Crystal, Space group, System, Theory, "E − E(P63mc, form 1) [meV atom⁻¹]"
8H-SiC, P63mc, started as P63mc (form 2), RPBE, 0.12